Relaxed structures from a DFT study of the aqueous cleavage of the Ge-O bond of Ge(OH)3-OGe(OH)3 (a cluster model of GeO2) by H3PO4; 4 further explicit waters

They can include metastable forms and fragments. Learned potentials proposed many of the starting structures.

The reactants' complex (2 Ge, 17 H, 15 O and 1 P atoms, singlet), relaxed in B3LYP-D4 in a continuum of water:
35
pbc="F F F"
O -2.512 -1.943 1.158
Ge -0.904 -1.623 0.525
O 0.106 -0.875 1.793
O -0.263 -3.179 0.01
O -0.941 -0.554 -0.911
Ge -1.579 1.081 -1.203
O -0.339 2.086 -1.943
O -3.015 1.012 -2.238
O -2.106 1.854 0.312
O 2.146 1.095 -1.286
P 2.644 1.044 0.223
O 4.221 1.323 0.157
O 1.966 2.174 0.959
O 2.502 -0.339 0.799
O 1.401 -1.066 -2.453
O -0.207 1.692 2.095
O -4.002 0.346 1.499
O 2.376 -2.711 -0.48
H -3.054 -1.127 1.297
H 1.043 -0.734 1.461
H 0.713 -3.123 -0.164
H 0.571 1.817 -1.67
H -2.848 0.554 -3.079
H -2.855 1.363 0.747
H 1.964 0.201 -1.753
H 4.46 2.208 -0.167
H 0.699 1.951 1.617
H 0.495 -0.999 -2.086
H 1.81 -1.797 -1.936
H -0.17 0.679 2.119
H -0.953 1.879 1.435
H -4.864 0.324 1.052
H -4.198 0.576 2.422
H 3.128 -3.307 -0.343
H 2.564 -1.883 0.031

The products' complex (2 Ge, 17 H, 15 O and 1 P atoms, singlet), relaxed in B3LYP-D4 in a continuum of water:
35
pbc="F F F"
O -0.227 1.51 1.174
Ge -1.796 1.563 0.319
O -2.144 3.227 -0.134
O -3.104 0.994 1.364
O -1.706 0.614 -1.191
Ge 1.728 0.314 -1.74
O 0.484 1.248 -2.572
O 2.004 0.828 -0.078
O 3.231 0.264 -2.651
O -0.982 -1.897 -0.662
P 0.364 -2.444 -0.995
O 1.179 -2.988 0.205
O 0.173 -3.672 -1.97
O 1.267 -1.43 -1.778
O 2.116 -1.272 1.754
O -2.232 -1.62 1.747
O -0.155 -0.453 3.026
O 0 3.924 -1.685
H -0.218 0.851 1.921
H -1.402 3.576 -0.697
H -2.957 0.04 1.577
H -0.406 1.045 -2.161
H 1.158 1.153 0.356
H 3.691 1.12 -2.675
H -1.478 -0.341 -1.017
H 1.584 -2.274 0.88
H 0.987 -4.149 -2.215
H 2.237 -0.51 1.14
H 1.352 -1.004 2.322
H -1.805 -1.842 0.884
H -2.739 -2.401 2.013
H -0.29 -0.283 3.971
H -0.939 -0.972 2.713
H 0.295 3.05 -2.021
H 0.73 4.233 -1.126

An intermediate (2 Ge, 17 H, 15 O and 1 P atoms, singlet), relaxed in B3LYP-D4 in a continuum of water:
35
pbc="F F F"
O -0.76 -2.8 0.459
Ge -1.17 -1.166 -0.119
O -2.461 -1.277 -1.315
O -1.626 -0.211 1.312
O 0.287 -0.557 -0.889
Ge 1.641 0.442 -0.279
O 1.561 1.265 1.3
O 2.866 0.813 -1.517
O 0.698 2.1 -0.963
O 2.636 -1.071 0.342
P 2.703 -1.956 1.611
O 1.698 -3.165 1.436
O 2.165 -1.077 2.814
O 4.063 -2.474 1.891
O -1.704 2.279 0.194
O -2.701 1.314 -2.155
O -0.291 -1.091 3.522
O -0.27 1.689 -3.433
H -1.441 -3.203 1.024
H -2.648 -0.376 -1.689
H -1.698 0.75 1.079
H 1.865 0.664 2.007
H 3.584 0.16 -1.477
H 0.416 1.991 -1.913
H -0.153 2.262 -0.463
H 0.781 -2.972 1.086
H 1.174 -1.151 3.077
H -2.227 2.064 -0.618
H -2.071 3.1 0.556
H -1.916 1.477 -2.729
H -3.471 1.629 -2.654
H -0.645 -1.98 3.683
H -0.813 -0.737 2.759
H -0.157 2.384 -4.101
H 0.084 0.881 -3.84

The reactants' complex (2 Ge, 17 H, 15 O and 1 P atoms, singlet), relaxed in B3LYP-D4 in a continuum of water:
35
pbc="F F F"
O -2.591 -1.913 1.079
Ge -0.964 -1.629 0.476
O 0.055 -0.964 1.771
O -0.381 -3.193 -0.09
O -0.956 -0.529 -0.938
Ge -1.557 1.113 -1.236
O -2.878 0.887 -2.4
O -0.294 2.121 -1.94
O -2.115 1.922 0.243
O 2.203 0.992 -1.326
P 2.709 0.925 0.147
O 4.241 1.311 -0.011
O 2.08 2.117 0.923
O 2.504 -0.404 0.801
O 1.351 -1.068 -2.439
O -0.113 1.76 2.112
O -4.007 0.407 1.477
O 2.293 -2.778 -0.531
H -3.107 -1.084 1.238
H 0.984 -0.807 1.449
H 0.598 -3.168 -0.243
H -3.318 1.722 -2.632
H 0.609 1.828 -1.686
H -2.85 1.426 0.69
H 1.913 0.09 -1.804
H 4.737 1.366 0.824
H 1.157 1.968 1.402
H 0.437 -0.996 -2.087
H 1.742 -1.82 -1.934
H -0.146 0.775 2.16
H -0.842 1.969 1.479
H -4.884 0.405 1.062
H -4.166 0.626 2.41
H 3.038 -3.392 -0.459
H 2.519 -1.983 0.011

An intermediate (2 Ge, 17 H, 15 O and 1 P atoms, singlet), relaxed in B3LYP-D4 in a continuum of water:
35
pbc="F F F"
O 2.866 -1.272 -0.543
Ge 1.831 -1.208 0.888
O 2.807 -0.821 2.299
O 0.96 -2.746 1.15
O 0.468 -0.085 0.709
Ge 0.14 1.283 -0.427
O -0.874 2.596 0.274
O 0.367 1.164 -2.214
O 1.797 2.028 -0.136
O -1.926 -0.798 1.404
P -2.544 -0.551 -0.022
O -3.96 0.051 0.179
O -2.779 -1.902 -0.734
O -1.635 0.371 -0.808
O -3.573 2.505 0.788
O -0.609 -3.08 -1.169
O 3.142 1.85 2.195
O 1.124 -1.494 -2.631
H 2.328 -1.417 -1.363
H 2.979 0.163 2.34
H 1.55 -3.497 1.327
H -0.317 3.309 0.626
H -0.497 1.04 -2.64
H 1.994 2.76 -0.741
H -0.938 -0.613 1.371
H -3.903 1.046 0.458
H -1.878 -2.425 -0.938
H -3.714 2.692 1.73
H -2.597 2.599 0.643
H -0.113 -3.083 -0.318
H -0.049 -2.53 -1.769
H 2.641 2.313 2.883
H 2.629 1.996 1.356
H 0.883 -0.539 -2.632
H 1.4 -1.707 -3.535

An intermediate (2 Ge, 17 H, 15 O and 1 P atoms, singlet), relaxed in B3LYP-D4 in a continuum of water:
35
pbc="F F F"
O -0.753 1.274 2.09
Ge -2.103 1.19 0.92
O -3.64 0.666 1.613
O -2.401 2.817 0.334
O -1.623 0.118 -0.45
Ge -0.831 -1.766 -0.095
O -1.782 -1.538 1.412
O -0.111 -3.407 0.291
O -1.496 -2.236 -1.68
O 1.622 -0.104 -2.259
P 2.001 -0.613 -0.912
O 2.908 -1.88 -1.039
O 2.852 0.401 -0.061
O 0.791 -0.958 0.012
O -0.127 3.605 -0.931
O 1.477 2.389 0.938
O -0.629 1.34 -2.419
O 2.503 -3.626 0.791
H -0.535 0.392 2.44
H -3.576 -0.28 1.838
H -1.609 3.199 -0.127
H -1.585 -2.227 2.066
H -0.76 -4.127 0.262
H -2.04 -1.53 -2.065
H -0.415 2.221 -2.036
H 2.835 -4.504 0.548
H 2.34 1.188 0.319
H 0.087 4.519 -1.171
H 0.563 3.309 -0.29
H 0.721 1.999 1.444
H 1.975 2.929 1.572
H 0.238 0.858 -2.452
H -1.237 0.631 -1.279
H 1.516 -3.667 0.669
H 2.82 -2.58 -0.292
